Compound & Symmetry & Case & Theory & Remark & Result & observed \\
\hline
NaCl & - & (110) film, about 8 Å thick, with K for the outermost Na & HSE06@PBE & - & E$_{vac}$ − E$_{VBM}$ 6.6 eV & - \\
Ga2PAs & C2/m & (001) surface, 13.4 Å film & LDA & doubtful: it includes the strain energy of another functional's geometry & γ$_{surf}$ 1.1 J/m2 & - \\
GeSi$_{2}$ & C2/c, #15 & (001) slab, d$_{slab}$ = 16.2 Å, hydrogen termination & AM05 & doubtful: it includes the strain energy of another functional's geometry & γ (relative to bulk and molecular H$_{2}$) 0.114 J/m2 & - \\
barium nickel phosphide (BaNi$_{2}$P$_{4}$) & I4/mmm, #139 & - & PBEsol & - & a-axis length 6.508 Å; lattice constant c 5.704 Å & - \\
GaAl$_{2}$B$_{3}$P$_{6}$ & Cm, #8 & - & PBE & - & enthalpy of formation -0.2 eV per atom & - \\
Mg$_{2}$SiGeO$_{6}$ & Cm, #8 & neutral O$_\text{i}$ center, 30 atoms/cell & PBEsol & - & calculated widest band gap in the vicinity of the Fermi level 3.225 eV; calculated ε(lowest unoccupied) − ε(highest occupied) 3.225 eV & - \\
Co-Cu-Al compound CoCuAl$_{2}$ & P4/mmm, #123 & - & vdW-DF-cx & - & net magnetic moment μ 0.1 μ_B/atom & - \\
Pd-Ni-Sn compound Pd$_{4}$Ni$_{2}$Sn$_{3}$ & Amm2, #38 & - & PBEsol & - & enthalpy of formation -0.4 eV per atom & - \\
lautite (CuAsS) & - & (001) slab, 5.4 Å thick film & PBEsol & - & WF 4.7 eV & - \\
titanium molybdenum silicide (TiMoSi$_{4}$) & F222, #22 & - & PBE & - & volume 14 Å³ per atom & - \\
magnesium zinc oxide (MgZn$_{3}$O$_{4}$) & Pm-3m, #221 & neutral v$_\text{O}$ center (next to 2 Mg and 4 Zn), pure-element reservoirs, 32-atom supercell & MACE-MPA-0 (machine-learned potential) & - & defect formation enthalpy ΔH$_{f}$ 5.3 eV & - \\
SiO$_{2}$ (silicon(IV) oxide) & - & (110) slab, about 9 Å thick, with sulfur in place of the outermost oxygen & PBEsol & - & WF 3.9 eV & - \\
Ga$_{3}$As$_{2}$Sb & Cm, #8 & neutral Sb$_\text{As}$ center (site 1 of 4), pure-element reservoirs, 36-atom supercell & SevenNet-l3i5 (machine-learned potential) & - & defect formation enthalpy ΔH$_{f}$ 0.5 eV & - \\
Ti4H5 & P-42m & neutral Ti vacancy, 36-atom cell & revTPSS & - & mean density of states in a window of roughly ±0.4 eV centred on E$_{F}$ 0.518 states/eV per atom & - \\
NbSe$_{2}$ (niobium(IV) selenide) & P6$_{3}$/mmc, #194 & atomically thin sheet, 2 ML & PBE+D3(BJ) & - & cleavage energy 0.7 J/m2 & - \\
NbSi$_{3}$C$_{4}$ & P3m1, #156 & - & PBEsol & - & mean density of states in a window of roughly ±0.4 eV centred on E$_{F}$ 0.314 states/eV per atom & - \\
Hf4N3 & I4/mmm & P substituting for N (site 1 of 2), 16.7% P & AM05 & - & mean density of states in a window of roughly ±0.4 eV centred on E$_{F}$ 0.453 states/eV per atom & - \\
rock-salt BaO & Fm-3m & (110) surface, 9.8 Å film & AM05 & - & E$_{vac}$ − E$_{VBM}$ 1.9 eV & BaO (Fm-3m): ionisation energy = 5 eV (photoemission threshold) \\
barium strontium tin oxide (BaSr$_{3}$Sn$_{4}$O$_{12}$) & P-42m, #111 & - & MACE-MPA-0 (machine-learned potential) & - & volume 14 Å³ per atom & - \\
GaIn$_{3}$Se$_{3}$S & Cm, #8 & - & r²SCAN+D4 & doubtful: it includes the strain energy of another functional's geometry & enthalpy of formation -0.7 eV per atom & - \\
Hf2ZrSe6 & C2/m & - & PBE+D3(BJ) & - & enthalpy of formation -1.3 eV per atom & - \\
scandium indium gallium oxide (ScInGa$_{2}$O$_{6}$) & P-3m1, #164 & (10-10) slab, 8.6 Å thick film & PBE & - & conduction band minimum below the vacuum level 4.5 eV & - \\
Sn$_{4}$GeSeTe$_{4}$ & R3m, #160 & (11-20) slab, 4.3 Å thick film & SevenNet-l3i5 (machine-learned potential) & - & γ$_{surf}$ 0.1 J/m2 & - \\
monoclinic Cu2GeS3 & Cc & (010) surface, 17.0 Å film & B3LYP & - & conduction band minimum below the vacuum level 4.4 eV & - \\
Pb$_{7}$S$_{6}$Se & C2/m, #12 & (110) slab, 8.3 Å thick film & HSE06@PBE & - & calculated smallest direct gap 1.842 eV & - \\
WO3 & Pm-3m & - & HSE06 & - & calculated widest band gap in the vicinity of the Fermi level 1.447 eV; calculated ε(lowest unoccupied) − ε(highest occupied) 1.447 eV & WO3 (P21/c): band gap = 2.8 eV (approximate) \\
Ta$_{2}$O$_{5}$ (ditantalum pentoxide) & Cmmm, #65 & Ti$_\text{Ta}$ center, 1-in-8 replacement & revPBE & doubtful: it includes the strain energy of another functional's geometry & substitution energy E$_{sub}$ 1.6 eV & - \\
SnSiO$_{4}$ & I-4, #82 & - & PBE & - & volume 18 Å³ per atom & - \\
Fe-Ni compound FeNi$_{3}$ & Fm-3m, #225 & - & PBEsol & doubtful: the cell and its end members may not have kept one structure & mixing enthalpy (reference states: Fe and Ni, both in space group Im-3m) -42.12 meV per atom & - \\
hafnium vanadium selenide (HfVSe$_{4}$) & P2/m, #10 & atomically thin sheet, thickness 1 layer & r²SCAN+rVV10 & - & mean density of states in a window of roughly ±0.2 eV centred on E$_{F}$ 0.291 states/eV per atom; spin polarisation of the electronic states near the Fermi level 66.24 %; max. atomic spin moment m$_{s}$ 1.459 μB & - \\
orthorhombic strontium dihydride & - & (001) slab, 10.8 Å thick film & optB88-vdW & - & conduction band minimum below the vacuum level 1.5 eV & - \\
Fe-Ni-Zn-Al compound FeNi$_{3}$ZnAl$_{3}$ & P4mm, #99 & (110) slab, 6.2 Å thick film & PBE & - & net magnetic moment μ 0.2 μ_B/atom & - \\